{"compound": "Y₂BeO₄", "space_group": "No. 70", "method": "HSE06 hybrid DFT", "theoretical band gap [eV]": 5.11}
{"compound": "La₄NiSb₅", "space_group": "No. 25", "method": "r2SCAN+rVV10", "theoretical band gap [eV]": 0.00}
{"compound": "TaFeSi", "space_group": "No. 62", "method": "DFT (PBEsol)", "theoretical band gap [eV]": 0.00}
{"compound": "SrGeRuO5", "space_group": "C2/c", "method": "HSE06 hybrid DFT", "theoretical band gap [eV]": 2.00}
{"compound": "Rb₃SmSb₂", "space_group": "No. 64", "method": "HSE06 hybrid DFT", "remark": "4f levels left out", "theoretical band gap [eV]": 1.69}
{"compound": "HgI₂", "space_group": "No. 164", "experiment": "HgI2 (tetragonal (red), P42/nmc): band gap = 2.1 eV (single crystal)", "method": "HSE06 hybrid DFT", "theoretical band gap [eV]": 2.00}
{"compound": "K₂AgVS₄", "space_group": "No. 70", "method": "HSE06 hybrid DFT", "theoretical band gap [eV]": 2.37}
{"compound": "Ni₂P₂O₆·10H₂O", "space_group": "No. 8", "method": "HSE06 hybrid DFT", "theoretical band gap [eV]": 5.32}
{"compound": "Rb₂GeIr₃O₁₂", "space_group": "No. 166", "method": "r2SCAN meta-GGA", "theoretical band gap [eV]": 0.00}
{"compound": "Cu₁₅Fe₃Sc₁₆AlTiO₃₈N", "space_group": "No. 8", "method": "r2SCAN+U", "theoretical band gap [eV]": 1.86}
{"compound": "MgSnAsP", "space_group": "No. 24", "method": "HSE06 hybrid DFT", "theoretical band gap [eV]": 1.72}
{"compound": "Pt2ZnAl", "space_group": "I4/mmm", "method": "r2SCAN meta-GGA", "theoretical band gap [eV]": 0.00}